Simulation summary

crystal; space group; system; functional; E_form [eV]
Cd3Hg2Zn3S8; P3m1; neutral Cd-on-Zn antisite (site 3 of 3), 48-atom cell, from the pure elements; HSE06; 0.19
Sc3RhGa2 intermetallic; P4/mmm; neutral scandium-on-rhodium antisite defect, 24-site supercell, all Δμ = 0 relative to the elemental phases; r2SCAN; 3.04